Compound & Symmetry & Case & Theory & Density of states within about 0.4 eV of the Fermi level [states/eV per atom] & Spin polarisation near the Fermi level [%] & Net spin moment of the cell [μB] & Largest spin moment on one atom [μB] \\
\hline
Ba$_{3}$MnSb$_{2}$O$_{6}$ & P$\bar{3}$ & La replacing Ba (9-fold site), sublattice concentration 1/9 & DFT (PBEsol) & 0.191 & 26.64 & 13.23 & 3.779 \\